Calculated properties

HfTi$_2$N$_3$ (P-3m1) was studied in PBEsol, where its lattice constant a equals 3.059 Å, its lattice constant c equals 7.420 Å, its density equals 8.733 g/cm³, its mean distance to the nearest neighbour equals 2.143 Å and its shortest distance between two atoms equals 2.118 Å.